Q: What does r²SCAN give for Rb3NiO2 (P41212)?
A: The formation enthalpy is -1.1 eV per atom.

Task: estimate the r2SCAN+rVV10 result for K2LiPS4 (#70).
Answer: formation enthalpy -1.1 eV per atom

Task: estimate the r2SCAN+rVV10 result for CsLiB2Cl8 (R-3).
Answer: formation enthalpy -1.6 eV per atom

Task: estimate the r2SCAN+rVV10 result for iron indium sulfide (#121).
Answer: formation enthalpy -0.7 eV per atom

Q: What does r²SCAN give for TaNb6Ni6 (R-3m)?
A: The formation enthalpy is -0.2 eV per atom.

Task: estimate the r2SCAN+rVV10 result for BaSr2As6 (#65).
Answer: formation enthalpy -0.8 eV per atom

Q: What does r2SCAN+rVV10 give for C9H9N3O5 (P-1)?
A: The formation enthalpy is -0.2 eV per atom.

Q: What does r²SCAN give for Sr2Ni4SnSi (#164)?
A: The formation enthalpy is -0.4 eV per atom.